DFT results

PW91 run on L12 MnPt3 in Pm-3m, (111) surface, 8.9 Å film finished: work function Φ = 5.21 eV